Simulation summary

Within r²SCAN+U, VCaSi2O6 (C2/c, #15) is found to have a bulk modulus of 117 GPa.